Calculated properties

We ran r²SCAN molecular dynamics on the recoil ejection of CuBr from the surface of (111) surface of copper, initially bare, with 6.1 bromine atoms added per square nanometer (collective kick of the CuBr unit (shared ligands in) along the surface normal, outward, 9 Cu–Cu and 2 Br–Cu bonds to the surface, Cu at −2.03 Å relative to the highest atom, 0.66 nm² cell, 0 K, one 6.232 eV trajectory) and found that its greatest force pulling the CuBr back is 1.65 eV/Å, its rise of the CuBr at the greatest force is 0.500 Å, its angle of its flight from the normal (as the CuBr comes clear) is 35 degrees, its kinetic energy of its lateral motion (as the CuBr comes clear) is 0.23 eV, its kinetic energy of its rotation and vibration (as the CuBr comes clear) is 0.04 eV and its kinetic energy of the slab (as the CuBr comes clear) is 0.56 eV.
When substitutional In on the Ir site at the 1/2⟨110⟩ edge dislocation in Ir [Fm3̄m] (b = 1/2⟨110⟩, ξ ∥ ⟨112⟩, (111) glide plane, defect repeated periodically every 9.4 Å along the line) is calculated with DFT (PBEsol) (remark: the same calculation in r2SCAN missed its lab check in other metals), the binding energy to the dislocation (positive if they attract) is 1.24 eV.
We ran LAK on r²SCAN geometries on a Zn atom (bonded to 4 O at 1.94 to 2.02 Å) in amorphous multicomponent oxide with In, Ga and Zn cations in a mole ratio of 3:1:1 (quenched sample no. 5, free of defects) (remark: such values missed their lab check; a learned potential made the glass) and found that its quadrupole coupling C_Q of ⁶⁷Zn is 24.6 MHz.
We ran CCSD(T)//ωB97X-D3(BJ) on the gas-phase ligand-exchange reaction TaH₂(CH₃)Cl₂ + BH₃ → TaH₃Cl₂ + BH₂CH₃ (remark: not checked against measurements) and found that its reaction enthalpy at 298 K is -16.5 kJ/mol.